Simulation summary

compound; case; functional; remark; result
aqueous Ge(OH)F₂-SiH₃ + OH⁻ reaction (Ge–Si cleavage, SiGe cluster model); 3 extra explicit H2O, [etchant] = 1 M, associative pathway; PBE0-D3(BJ)/SMD//B3LYP-D4; this method missed its lab check; "complexation free energy at 25 °C (reactant complex minus separated reactants) -9.5 kJ mol⁻¹; ΔG_TS1 referenced to the separate reactants (Ge–O bond making and H transfer, T = 25 °C) 12.7 kJ mol⁻¹; ΔG(separated reactants → intermediate adduct) at 25 °C -47.7 kJ mol⁻¹; Gibbs free energy ΔG at 25 °C of the second transition state, in which the Ge–Si bond breaks and H is transferred, referenced to infinitely separated reactants 92.6 kJ mol⁻¹; G_rel of the product complex (25 °C, reference: infinitely separated reactants) -63.4 kJ mol⁻¹"
aqueous cleavage of the Zn-O bond of Zn(OH)(H2O)2-OZn(OH)(H2O)2 (a cluster model of an oxide of In, Ga, Zn or Sn, such as IGZO or ITO) by acid hydrolysis with H3O⁺; microsolvated by 3 additional H2O, c(etchant) = 1 mol/L, bond hydrolysis; ωB97M-V/SMD//B3LYP-D4; "this method missed its lab check; includes the metal's uptake of water; the metal may hold too few waters; forms with a further bridge, which can be much lower, were left out"; "complexation free energy at 25 °C (reactant complex minus separated reactants) -59.9 kJ mol⁻¹; ΔG‡ (Zn–O cleavage, 25 °C, vs. separated reactants) -24.4 kJ mol⁻¹"
aqueous-phase Ge–H bond scission in GeH₃-H by water (aided by NH₃); 1 M etchant, +3 explicit H2O, direct reaction, no adduct formed; DLPNO-CCSD(T)/CBS//B3LYP-D4 plus ωB97M-V/SMD solvation; this method missed its lab check; "complexation free energy at 25 °C (reactant complex minus separated reactants) 29.5 kJ mol⁻¹; G(TS) − ΣG(isolated reactants) at 25 °C for Ge–O formation and Ge–H scission with H transfer 165.1 kJ mol⁻¹; G_rel of the product complex (25 °C, reference: infinitely separated reactants) 25.5 kJ mol⁻¹"
Si-Ge oxidation reaction of Si(OH)₂F-GeH₃ (a molecular model of SiGe) with aqueous peroxyacetic acid; 3 more waters included explicitly, 1 mol dm⁻³ etchant, oxidation proceeds stepwise; PBE0-D3(BJ)/SMD//B3LYP-D4; this method missed its lab check; "complexation free energy at 25 °C (reactant complex minus separated reactants) 17.3 kJ mol⁻¹; ΔG_TS1 referenced to the separate reactants (Si–O bond making and H transfer, T = 25 °C) 48.4 kJ mol⁻¹; ΔG(separated reactants → intermediate adduct) at 25 °C 47.1 kJ mol⁻¹; Gibbs free energy of TS2 (Ge–O bond formation, Si–Ge and O–O bond cleavage, H transfer) relative to the separated reactants at 25 °C 54.6 kJ mol⁻¹; G_rel of the product complex (25 °C, reference: infinitely separated reactants) -444.7 kJ mol⁻¹"
HO₂⁻-driven Si-O bond cleavage in water of the low-k OSG cluster model Si(CH₃)(OH)₂-OSi(OH)₃, with HO₂⁻ keeping its O-O bond; 3 extra explicit H2O, [etchant] = 1 M, associative pathway; ωB97M-V/SMD//B3LYP-D4; this method missed its lab check; "complexation free energy at 25 °C (reactant complex minus separated reactants) -19.4 kJ mol⁻¹; free energy of the Si–O bond-forming transition state TS1 relative to the isolated reactants at 25 °C 20.3 kJ mol⁻¹; ΔG(separated reactants → intermediate adduct) at 25 °C 12.6 kJ mol⁻¹; Gibbs free energy ΔG at 25 °C of the second transition state, in which the Si–O bond breaks and H is transferred, referenced to infinitely separated reactants 50.4 kJ mol⁻¹; G_rel of the product complex (25 °C, reference: infinitely separated reactants) 7.1 kJ mol⁻¹"
Si(NH₂)₃-NH₂ + H₃O⁺ acid hydrolysis reaction in water (Si–N cleavage, silicon nitride cluster model); no further explicit waters, etchant at 1 mol/L, associative path; r²SCAN-D4/SMD//B3LYP-D4; "this method missed its lab check; with so few waters the separated reactants lie too high, so the etchant seems too reactive"; "complexation free energy at 25 °C (reactant complex minus separated reactants) -101.2 kJ mol⁻¹; ΔG_TS1 referenced to the separate reactants (Si–O bond making and H transfer, T = 25 °C) -47.3 kJ mol⁻¹; ΔG(separated reactants → intermediate adduct) at 25 °C -166.9 kJ mol⁻¹; free energy of the second transition state (Si–N bond breaking) relative to the isolated reactants at 25 °C -128.9 kJ mol⁻¹; G_rel of the product complex (25 °C, reference: infinitely separated reactants) -157.8 kJ mol⁻¹"
the aqueous cleavage of the Si-N bond of Si(CH3)(NH2)2-NHSiH3 (a cluster model of SiCN) by water (helped by NH3); 3 further explicit waters, etchant at 1 mol/L, associative path; LC-ωPBE-D3(BJ)/SMD//B3LYP-D4; this method missed its lab check; "complexation free energy at 25 °C (reactant complex minus separated reactants) 16.6 kJ mol⁻¹; G(first intermediate, adduct) − G(separated reactants) at 25 °C 77.0 kJ mol⁻¹; free energy of intermediate 2 (an adduct) with respect to the isolated reactants at 25 °C 6.8 kJ mol⁻¹; free energy of adduct intermediate IM3 with respect to the isolated reactants at 25 °C 44.2 kJ mol⁻¹; Gibbs free energy change from the separated reactants to the fourth intermediate (an adduct) at 25 °C 24.7 kJ mol⁻¹; G_rel of the product complex (25 °C, reference: infinitely separated reactants) -25.6 kJ mol⁻¹"
the aqueous cleavage of the Ge-N bond of GeF3-NH2 (a cluster model of the oxidised surface of a nitride of Ge) by H3PO4; 3 further explicit waters, etchant at 1 mol/L, associative path; ωB97M-V/C-PCM//B3LYP-D4; this method missed its lab check; "complexation free energy at 25 °C (reactant complex minus separated reactants) 32.8 kJ mol⁻¹; G(first intermediate, adduct) − G(separated reactants) at 25 °C -53.3 kJ mol⁻¹; ΔG‡(TS2) with respect to the separated reactants for Ge–O bond formation at 25 °C -36.2 kJ mol⁻¹; free energy of intermediate 2 (an adduct) with respect to the isolated reactants at 25 °C -100.2 kJ mol⁻¹; ΔG of TS3 vs. separated reactants (Ge-N bond breaking, 3 H transfers, 25 °C) -8.5 kJ mol⁻¹; G_rel of the product complex (25 °C, reference: infinitely separated reactants) -89.6 kJ mol⁻¹"
the aqueous cleavage of the Si-O bond of Si(CH3)2(OH)-OSiH3 (a cluster model of a low-k organosilicate) by HF with H3PO4; 3 further explicit waters, etchant at 1 mol/L, its parts already together, associative path; ωB97M-V/C-PCM//B3LYP-D4; this method missed its lab check; "complexation free energy at 25 °C (reactant complex minus separated reactants) 17.8 kJ mol⁻¹; Gibbs free energy of the first transition state (Si-F bond formation and 2 H transfers) relative to the separated reactants at 25 °C 83.0 kJ mol⁻¹; ΔG(separated reactants → intermediate adduct) at 25 °C 52.8 kJ mol⁻¹; relative Gibbs energy of TS2 at 25 °C (Si-O cleavage and 2 H transfers, separated reactants set to zero) 70.4 kJ mol⁻¹; G_rel of the product complex (25 °C, reference: infinitely separated reactants) 11.3 kJ mol⁻¹"
Zr-N bond breaking by aqueous HCl etchant on surface-oxidized Zr nitride (surface cluster model ZrF₃-NH₂); explicit solvation by 3 extra waters, 1 molar etchant in preassociated form, bond from metal to entering group formed first; LC-ωPBE-D3(BJ)/SMD//B3LYP-D4; "this method missed its lab check; includes the metal's uptake of water; the metal may hold too few waters"; "complexation free energy at 25 °C (reactant complex minus separated reactants) -164.6 kJ mol⁻¹; free energy of the Zr–Cl bond-forming transition state TS1 relative to the isolated reactants at 25 °C -132.8 kJ mol⁻¹; relative Gibbs energy ΔG of the intermediate (bond uncleaved, incoming non-water group bound to the metal, 25 °C, separated reactants as zero) -165.6 kJ mol⁻¹; Gibbs free energy ΔG at 25 °C of the second transition state, in which the Zr–N bond breaks and H is transferred, referenced to infinitely separated reactants -120.9 kJ mol⁻¹; G_rel of the product complex (25 °C, reference: infinitely separated reactants) -179.8 kJ mol⁻¹"
F⁻-induced Ge-Si bond rupture with NH₄⁺ present in the Ge(OH)₃-SiH₃ cluster model of SiGe in aqueous media; 3 additional explicit water molecules, 1 M preassociated etchant, associative pathway; ωB97M-V/C-PCM//B3LYP-D4; this method missed its lab check; "complexation free energy at 25 °C (reactant complex minus separated reactants) 9.4 kJ mol⁻¹; free energy of the Ge–F bond-forming transition state TS1 relative to the isolated reactants at 25 °C 19.5 kJ mol⁻¹; ΔG(separated reactants → intermediate adduct) at 25 °C 13.7 kJ mol⁻¹; Gibbs free energy ΔG at 25 °C of the second transition state, in which the Ge–Si bond breaks and H is transferred, referenced to infinitely separated reactants 140.7 kJ mol⁻¹; G_rel of the product complex (25 °C, reference: infinitely separated reactants) -19.9 kJ mol⁻¹"
acid hydrolysis of the Si–F bond in Si(SiH₃)₃–F (a cluster model of halogen-etched silicon) by H₃O⁺ in aqueous solution; 1 M etchant, +2 explicit H2O, direct reaction, no adduct formed; DLPNO-CCSD(T)/CBS//B3LYP-D4 plus ωB97M-V/SMD solvation; "this method missed its lab check; probably too high, as the hydronium must stay beside the bond"; "complexation free energy at 25 °C (reactant complex minus separated reactants) 33.2 kJ mol⁻¹; ΔG‡ relative to separated reactants (Si-O forming, Si-F breaking, H transfer, 25 °C) 89.3 kJ mol⁻¹; G_rel of the product complex (25 °C, reference: infinitely separated reactants) 72.0 kJ mol⁻¹"
Si-Si bond of SiH-Si at a corner of an H-terminated ten-atom silicon cluster (a (111) surface model), oxidized by H₂O₂ in the presence of NH₃ in water; extra explicit H2O: 3, etchant: 1 M and preassociated, oxidation: multistep; PBE0-D3(BJ)/SMD//B3LYP-D4; this method missed its lab check; "complexation free energy at 25 °C (reactant complex minus separated reactants) 32.3 kJ mol⁻¹; free energy of the Si–O bond-forming transition state TS1 relative to the isolated reactants at 25 °C 61.6 kJ mol⁻¹; relative Gibbs energy of the intermediate (bond unbroken, 25 °C, separated reactants = 0) 47.4 kJ mol⁻¹; ΔG(TS2) vs. separated reactants (Si–O forming, Si–Si and O–O breaking, 25 °C) 67.9 kJ mol⁻¹; G_rel of the product complex (25 °C, reference: infinitely separated reactants) -412.8 kJ mol⁻¹"
the aqueous cleavage of the Si-Ge bond of Si(OH)-Ge at a corner of a ten-atom cage cut from silicon and capped with H, as on a (111) face, with Si elsewhere (a cluster model of SiGe) by OH⁻; 3 further explicit waters, etchant at 1 mol/L, direct path with no adduct; ωB97M-V/C-PCM//B3LYP-D4; this method missed its lab check; "complexation free energy at 25 °C (reactant complex minus separated reactants) -20.1 kJ mol⁻¹; ΔG(separated reactants → TS1) at 25 °C for Si–Ge cleavage with Si–O formation and H transfer 35.3 kJ mol⁻¹; Gibbs free energy change from the separated reactants to the bond-cleaved intermediate bearing a new group on the central atom at 25 °C -28.4 kJ mol⁻¹; ΔG(separated reactants → TS2) at 25 °C (H transfer) -6.2 kJ mol⁻¹; G_rel of the product complex (25 °C, reference: infinitely separated reactants) -66.4 kJ mol⁻¹"
Si–Si bond rupture on H₂O attack in aqueous medium (silicon represented by the cluster Si(OH)₃–SiH(SiH₃)₂); +3 explicit H2O, pure H2O, associative; PBE0-D3(BJ)/SMD//B3LYP-D4; this method missed its lab check; "complexation free energy at 25 °C (reactant complex minus separated reactants) 4.4 kJ mol⁻¹; G(first intermediate, adduct) − G(separated reactants) at 25 °C 52.8 kJ mol⁻¹; ΔG(TS2) vs. separated reactants (Si-Si breaks, H transfer, 25 °C) 79.7 kJ mol⁻¹; ΔG(separated reactants → Int2) at 25 °C, with the bond cleaved and a new substituent on the central atom 44.9 kJ mol⁻¹; G_rel of the product complex (25 °C, reference: infinitely separated reactants) -65.1 kJ mol⁻¹"
the aqueous cleavage of the Si-N bond of Si(NH2)F2-NHSiH3 (a cluster model of silicon nitride) by HO2⁻ (keeping its O-O bond); 3 further explicit waters, etchant at 1 mol/L, associative path; ωB97M-V/C-PCM//B3LYP-D4; this method missed its lab check; "complexation free energy at 25 °C (reactant complex minus separated reactants) 18.2 kJ mol⁻¹; free energy of the Si–O bond-forming transition state TS1 relative to the isolated reactants at 25 °C 31.2 kJ mol⁻¹; G(first intermediate, adduct) − G(separated reactants) at 25 °C -29.2 kJ mol⁻¹; ΔG(separated reactants → TS2) at 25 °C (H transfer) -7.1 kJ mol⁻¹; free energy of intermediate 2 (an adduct) with respect to the isolated reactants at 25 °C -10.5 kJ mol⁻¹; free energy of TS3 with respect to the isolated reactants at 25 °C for Si–O bond formation with 2 hydrogen transfers 7.7 kJ mol⁻¹"
the aqueous cleavage of the Si-B bond of SiH2(OH)-BH3⁻ (a cluster model of boron-doped silicon) by HF2⁻ with NH4⁺; 3 further explicit waters, etchant at 1 mol/L, its parts already together, direct path with no adduct; DLPNO-CCSD(T)/CBS//B3LYP-D4 plus ωB97M-V/SMD solvation; this method missed its lab check; "complexation free energy at 25 °C (reactant complex minus separated reactants) 22.8 kJ mol⁻¹; Gibbs free energy change from the isolated reactants to the first transition state, which involves hydrogen transfer, at 25 °C 96.1 kJ mol⁻¹; relative Gibbs energy of the intermediate (bond unbroken, 25 °C, separated reactants = 0) 40.0 kJ mol⁻¹; G_rel of the product complex (25 °C, reference: infinitely separated reactants) -98.2 kJ mol⁻¹"
aqueous cleavage of the Si-N bond of the silicon oxynitride cluster model Si(OSiH₃)₂(NH₂)-NHSiH₃ by HF₂⁻ with NH₄⁺; 3 additional explicit water molecules, 1 M preassociated etchant, associative pathway; PBE0-D3(BJ)/SMD//B3LYP-D4; this method missed its lab check; "complexation free energy at 25 °C (reactant complex minus separated reactants) 19.5 kJ mol⁻¹; free energy of the Si–F bond-forming transition state TS1 relative to the isolated reactants at 25 °C 32.1 kJ mol⁻¹; G(first intermediate, adduct) − G(separated reactants) at 25 °C -19.0 kJ mol⁻¹; ΔG‡(TS2) with respect to the separated reactants for Si–F bond formation at 25 °C 21.3 kJ mol⁻¹; free energy of intermediate 2 (an adduct) with respect to the isolated reactants at 25 °C -11.7 kJ mol⁻¹; Gibbs free energy of TS3 (H transfer) relative to the separated reactants at 25 °C -12.9 kJ mol⁻¹"
aqueous-phase rupture of the Si–O linkage by the HF₂⁻ ion in a silylated oxide or low-permittivity film modeled as the cluster Si(OH)₃-OSi(CH₃)₃; 3 extra explicit H2O, [etchant] = 1 M, associative pathway; LC-ωPBE-D3(BJ)/SMD//B3LYP-D4; this method missed its lab check; "complexation free energy at 25 °C (reactant complex minus separated reactants) 13.5 kJ mol⁻¹; ΔG_TS1 referenced to the separate reactants (Si–F bond making and H transfer, T = 25 °C) 89.4 kJ mol⁻¹; ΔG(separated reactants → intermediate adduct) at 25 °C 49.6 kJ mol⁻¹; G_rel of the product complex (25 °C, reference: infinitely separated reactants) 18.2 kJ mol⁻¹"
the aqueous cleavage of the Si-O bond of SiF3-OSiH3 (a cluster model of SiO2) by acetic acid; 3 further explicit waters, etchant at 1 mol/L, associative path; PBE0-D3(BJ)/SMD//B3LYP-D4; this method missed its lab check; "complexation free energy at 25 °C (reactant complex minus separated reactants) 29.4 kJ mol⁻¹; free energy of the Si–O bond-forming transition state TS1 relative to the isolated reactants at 25 °C 41.8 kJ mol⁻¹; G(first intermediate, adduct) − G(separated reactants) at 25 °C 15.1 kJ mol⁻¹; ΔG‡(TS2) with respect to the separated reactants for Si–O bond formation at 25 °C 36.4 kJ mol⁻¹; free energy of intermediate 2 (an adduct) with respect to the isolated reactants at 25 °C 20.9 kJ mol⁻¹; Gibbs energy ΔG of transition state 3 (involving 2 hydrogen transfers) at 25 °C referenced to the reactants at infinite separation 39.8 kJ mol⁻¹"
the aqueous cleavage of the Si-N bond of Si(NH2)2(OH)-NHSiH3 (a cluster model of silicon nitride) by HF2⁻; no further explicit waters, etchant at 1 mol/L, associative path; ωB97M-V/C-PCM//B3LYP-D4; "this method missed its lab check; with so few waters the separated reactants lie too high, so the etchant seems too reactive"; "complexation free energy at 25 °C (reactant complex minus separated reactants) 8.7 kJ mol⁻¹; free energy of the Si–F bond-forming transition state TS1 relative to the isolated reactants at 25 °C 63.4 kJ mol⁻¹; G(first intermediate, adduct) − G(separated reactants) at 25 °C -8.7 kJ mol⁻¹; ΔG(separated reactants → TS2) at 25 °C (H transfer) 57.7 kJ mol⁻¹; free energy of intermediate 2 (an adduct) with respect to the isolated reactants at 25 °C 22.8 kJ mol⁻¹; G_rel of the product complex (25 °C, reference: infinitely separated reactants) -33.8 kJ mol⁻¹"
the aqueous cleavage of the Ti-O bond of Ti(OH)3-OSi(OH)3 (a cluster model of a silicate of Ti) by HCl; 3 further explicit waters, etchant at 1 mol/L, its parts already together, a path on which the metal first binds the new group; LC-ωPBE-D3(BJ)/SMD//B3LYP-D4; "this method missed its lab check; includes the metal's uptake of water; the metal may hold too few waters; forms with a further bridge, which can be much lower, were left out"; "complexation free energy at 25 °C (reactant complex minus separated reactants) -29.3 kJ mol⁻¹; ΔG(separated reactants → TS2) at 25 °C (H transfer) 2.3 kJ mol⁻¹; G(INT2) − G(separated reactants) at 25 °C (bond intact, new non-aqua ligand on the metal) -5.8 kJ mol⁻¹; G_rel of the product complex (25 °C, reference: infinitely separated reactants) -8.2 kJ mol⁻¹"
aqueous reaction Sc(OH)₂(H₂O)-OSi(OH)₃ + HCl (Sc–O cleavage, Sc silicate cluster model); explicit solvation by 3 extra waters, 1 molar etchant in preassociated form, bond from metal to entering group formed first; ωB97M-V/SMD//B3LYP-D4; "this method missed its lab check; includes the metal's uptake of water; the metal may hold too few waters; forms with a further bridge, which can be much lower, were left out"; "complexation free energy at 25 °C (reactant complex minus separated reactants) -104.6 kJ mol⁻¹; free energy of the Sc–Cl bond-forming transition state TS1 relative to the isolated reactants at 25 °C -74.1 kJ mol⁻¹; free energy of intermediate 1 (bond not yet cleaved, new ligand other than water bound to the metal) at 25 °C with respect to the separated reactants -97.0 kJ mol⁻¹; free energy of the second transition state (2 hydrogen transfers) with respect to the isolated reactants at 25 °C -57.4 kJ mol⁻¹; G(INT2) − G(separated reactants) at 25 °C (bond intact, new non-aqua ligand on the metal) -72.5 kJ mol⁻¹; Gibbs free energy of TS3 (Sc-O bond cleavage) relative to the separated reactants at 25 °C -44.9 kJ mol⁻¹"
aqueous cleavage of the Si-C bond of Si(OH)₃-CF₃ (a cluster model of a low-k film, as made or after a plasma) by F⁻; 3 extra explicit H2O, [etchant] = 1 M, associative pathway; ωB97M-V/SMD//B3LYP-D4; this method missed its lab check; "complexation free energy at 25 °C (reactant complex minus separated reactants) 4.5 kJ mol⁻¹; free energy of the Si–F bond-forming transition state TS1 relative to the isolated reactants at 25 °C 12.6 kJ mol⁻¹; ΔG(separated reactants → intermediate adduct) at 25 °C -24.2 kJ mol⁻¹; ΔG(isolated reactants → transition state 2) for Si–C cleavage accompanied by H transfer at 25 °C 43.4 kJ mol⁻¹; G_rel of the product complex (25 °C, reference: infinitely separated reactants) -87.0 kJ mol⁻¹"
H₂PO₄⁻-mediated Si–N bond breaking in the Si(NHSiH₃)(NH₂)₂-NHSiH₃ cluster model of silicon nitride in water; 3 extra explicit H2O, [etchant] = 1 M, associative pathway; PBE0-D3(BJ)/SMD//B3LYP-D4; this method missed its lab check; "complexation free energy at 25 °C (reactant complex minus separated reactants) 0.8 kJ mol⁻¹; free energy of the Si–O bond-forming transition state TS1 relative to the isolated reactants at 25 °C 31.2 kJ mol⁻¹; G(first intermediate, adduct) − G(separated reactants) at 25 °C -22.5 kJ mol⁻¹; ΔG(separated reactants → TS2) at 25 °C (H transfer) -9.2 kJ mol⁻¹; free energy of intermediate 2 (an adduct) with respect to the isolated reactants at 25 °C -4.3 kJ mol⁻¹; free energy of adduct intermediate IM3 with respect to the isolated reactants at 25 °C -5.1 kJ mol⁻¹"
aqueous cleavage of the Si-O bond of the silicon oxynitride cluster model Si(NH₂)(OH)₂-OSiH₃ by OH⁻ with N(CH₃)₄⁺; 3 additional explicit water molecules, 1 M preassociated etchant, associative pathway; r²SCAN-D4/SMD//B3LYP-D4; this method missed its lab check; "complexation free energy at 25 °C (reactant complex minus separated reactants) -19.6 kJ mol⁻¹; free energy of the Si–O bond-forming transition state TS1 relative to the isolated reactants at 25 °C 34.7 kJ mol⁻¹; G(first intermediate, adduct) − G(separated reactants) at 25 °C 2.7 kJ mol⁻¹; ΔG(separated reactants → TS2) at 25 °C (H transfer) 8.1 kJ mol⁻¹; free energy of intermediate 2 (an adduct) with respect to the isolated reactants at 25 °C -9.5 kJ mol⁻¹; free energy of adduct intermediate IM3 with respect to the isolated reactants at 25 °C -17.2 kJ mol⁻¹"
wet-etch step in which aqueous F⁻ breaks the Si-H bond on silicon (modeled as the cluster Si(SiH₃)₃-H); 1 additional explicit water molecule(s), etchant 1 mol/L, associative pathway; r²SCAN-D4/SMD//B3LYP-D4; "this method missed its lab check; with so few waters the separated reactants lie too high, so the etchant seems too reactive"; "complexation free energy at 25 °C (reactant complex minus separated reactants) 17.1 kJ mol⁻¹; free energy of the Si–F bond-forming transition state TS1 relative to the isolated reactants at 25 °C 24.7 kJ mol⁻¹; ΔG(separated reactants → intermediate adduct) at 25 °C 13.0 kJ mol⁻¹; Gibbs free energy ΔG at 25 °C of the second transition state, in which the Si–H bond breaks and hydrogen is transferred, referenced to infinitely separated reactants 67.2 kJ mol⁻¹; G_rel of the product complex (25 °C, reference: infinitely separated reactants) -40.9 kJ mol⁻¹"
the aqueous cleavage of the Ti-O bond of Ti(OH)F2-OTi(OH)3 (a cluster model of TiO2) by HF2⁻; 3 further explicit waters, etchant at 1 mol/L, a path on which the metal first binds the new group; LC-ωPBE-D3(BJ)/SMD//B3LYP-D4; "this method missed its lab check; includes the metal's uptake of water; the metal may hold too few waters; forms with a further bridge, which can be much lower, were left out"; "complexation free energy at 25 °C (reactant complex minus separated reactants) -19.6 kJ mol⁻¹; ΔG_TS1 referenced to the separate reactants (Ti–F bond making and H transfer, T = 25 °C) 3.1 kJ mol⁻¹; free energy of intermediate 1 (bond not yet cleaved, new ligand other than water bound to the metal) at 25 °C with respect to the separated reactants -49.4 kJ mol⁻¹; ΔG‡(TS2) with respect to the separated reactants for Ti–F bond formation at 25 °C -18.4 kJ mol⁻¹; G(INT2) − G(separated reactants) at 25 °C (bond intact, new non-aqua ligand on the metal) -74.2 kJ mol⁻¹; Gibbs energy ΔG of transition state 3 (involving 2 hydrogen transfers) at 25 °C referenced to the reactants at infinite separation -18.7 kJ mol⁻¹"
H₃PO₄-aided aqueous reaction of water with the SiGe model cluster GeH(SiH₃)(OH)-SiH₃ that breaks the Ge–Si bond; 1 M etchant, +3 explicit H2O, direct reaction, no adduct formed; LC-ωPBE-D3(BJ)/SMD//B3LYP-D4; this method missed its lab check; "complexation free energy at 25 °C (reactant complex minus separated reactants) 22.3 kJ mol⁻¹; ΔG(separated reactants → TS1) at 25 °C for Ge–Si cleavage with Ge–O formation and H transfer 175.7 kJ mol⁻¹; ΔG_rel of the first intermediate vs. separated reactants, bond broken and new group bonded to the center, 25 °C 173.6 kJ mol⁻¹; ΔG(separated reactants → Int2) at 25 °C, with the bond cleaved and a new substituent on the central atom 177.3 kJ mol⁻¹; G_rel of the product complex (25 °C, reference: infinitely separated reactants) -4.6 kJ mol⁻¹"
the aqueous cleavage of the Si-H bond of Si-H on the dimer of a nine-atom cage cut from Si(100) and capped with H (a cluster model of silicon) by F⁻; 3 further explicit waters, etchant at 1 mol/L, associative path; PBE0-D3(BJ)/SMD//B3LYP-D4; this method missed its lab check; "complexation free energy at 25 °C (reactant complex minus separated reactants) 35.3 kJ mol⁻¹; free energy of the Si–F bond-forming transition state TS1 relative to the isolated reactants at 25 °C 75.7 kJ mol⁻¹; ΔG(separated reactants → intermediate adduct) at 25 °C 57.8 kJ mol⁻¹; Gibbs free energy ΔG at 25 °C of the second transition state, in which the Si–H bond breaks and hydrogen is transferred, referenced to infinitely separated reactants 130.6 kJ mol⁻¹"
Nb-N scission by HF₂⁻ at an oxidized Nb nitride surface (aqueous, cluster model NbO(OH)₂-NHNbO(OH)₂); extra explicit waters: 3, etchant: 1 M, path: new group binds to the metal first; r²SCAN-D4/SMD//B3LYP-D4; "this method missed its lab check; includes the metal's uptake of water; the metal may hold too few waters; forms with a further bridge, which can be much lower, were left out"; "complexation free energy at 25 °C (reactant complex minus separated reactants) -81.8 kJ mol⁻¹; free energy of the Nb–F bond-forming transition state TS1 relative to the isolated reactants at 25 °C -63.4 kJ mol⁻¹; G(INT2) − G(separated reactants) at 25 °C (bond intact, new non-aqua ligand on the metal) -132.3 kJ mol⁻¹; G_rel of the product complex (25 °C, reference: infinitely separated reactants) -185.2 kJ mol⁻¹"
the aqueous cleavage of the Si-P bond of SiH2(OH)-PH2 (a cluster model of phosphorus-doped silicon) by F⁻ with NH4⁺; 3 further explicit waters, etchant at 1 mol/L, its parts already together, associative path; ωB97M-V/SMD//B3LYP-D4; this method missed its lab check; "complexation free energy at 25 °C (reactant complex minus separated reactants) 18.7 kJ mol⁻¹; free energy of the Si–F bond-forming transition state TS1 relative to the isolated reactants at 25 °C 37.3 kJ mol⁻¹; G(first intermediate, adduct) − G(separated reactants) at 25 °C 29.4 kJ mol⁻¹; free energy of the second transition state (Si–P bond breaking) relative to the isolated reactants at 25 °C 43.1 kJ mol⁻¹; ΔG(separated reactants → Int2) at 25 °C, with the bond cleaved and a new substituent on the central atom 27.3 kJ mol⁻¹; G_rel of the product complex (25 °C, reference: infinitely separated reactants) -51.4 kJ mol⁻¹"